We ran r2SCAN meta-GGA on the (110) surface plane of LiMgNiSb (No. 216) and found that its adsorption energy of whole H2 in r2SCAN is -0.35 eV.

When the (131) surface plane of YNiSi<sub>3</sub> (No. 65) is calculated with r2SCAN meta-GGA, the adsorption energy of whole H2 in r2SCAN is -0.46 eV.